DFT results

## tetragonal O5PuRb2 (space group No. 123)
HSE results
calculated min. direct gap: 2.36 eV

## orthorhombic Cd2PdSr (space group No. 63)
r²SCAN results
compression modulus: 50 GPa

## monoclinic BaCuF6Pd (space group No. 5)
r²SCAN results
net spin moment: 0.11 Bohr magnetons per atom

## tetragonal EuIrRhSi2 (space group No. 119)
r²SCAN results
calculated Eg^SOC: 0.00 eV

## orthorhombic La3MoO7 (space group No. 19)
r2SCAN+U results
effective mass of holes in the b direction: 2.4 m_0
hole mass along the a-axis: 18 m_0
hole effective mass along the c axis: 47 m_0

## monoclinic C2Hf6N3O (space group No. 12)
r²SCAN results
DOS at EF: 0.21 per eV per atom

## Y4PtTeSe2 (space group P2/m)
r2SCAN+rVV10 results
11 component of the elastic stiffness tensor in Voigt notation: 116 GPa
12 component of the elastic stiffness tensor in Voigt notation: 41.8 GPa
13 component of the elastic stiffness tensor in Voigt notation: 49.1 GPa
22 component of the elastic stiffness tensor in Voigt notation: 125 GPa
23 component of the elastic stiffness tensor in Voigt notation: 52.2 GPa
33 component of the elastic stiffness tensor in Voigt notation: 104 GPa

## monoclinic Cl8Fe3K (space group No. 12)
r2SCAN+U+rVV10 results
electric field gradient Vzz at K: -1.74 ×10²¹ V/m²
asymmetry parameter η of the K EFG tensor: 0.05
magnitude of the K quadrupole coupling constant: 2.54 MHz
highest NQR transition frequency for K: 1.27 MHz

## monoclinic CrN6Na3Np2 (space group No. 12)
r²SCAN results
mean Bader atomic volume of sodium: 8.5 Å^3
mean Bader atomic volume of chromium: 9.3 Å^3
mean Bader atomic volume of neptunium: 15.0 Å^3
mean Bader atomic volume of nitrogen: 15.4 Å^3

## orthorhombic NiRu2Sc3 (space group No. 65)
r²SCAN results
modulus of rigidity (G): 63.8 GPa
E: 166 GPa
Poisson coefficient: 0.30
crystal density: 6.83 g/cm3
modulus of hydrostatic compression: 140 GPa
universal anisotropy factor AU: 0.19

## cubic AlCoRhZn (space group No. 216)
r²SCAN results
11 component of the elastic stiffness tensor in Voigt notation: 252 GPa
12 component of the elastic stiffness tensor in Voigt notation: 128 GPa
44 component of the elastic stiffness tensor in Voigt notation: 122 GPa

## trigonal Cl6CsRbSn (space group No. 149)
r2SCAN+rVV10 results
distance to the convex hull: 122 meV per atom
cohesive energy per atom: 3.17 eV/atom
crystal density: 2.72 g/cm3
formation enthalpy with spin-orbit coupling: -1.734 eV/atom